Calculated properties

r2SCAN predicts that the Ru_Mo + N_i defect complex in molybdenum [Im-3m] (108-site supercell, 1.93 Å apart, sharing no host neighbours, N beside 5 Mo) has a closest N-Mo contact of 1.98 Å.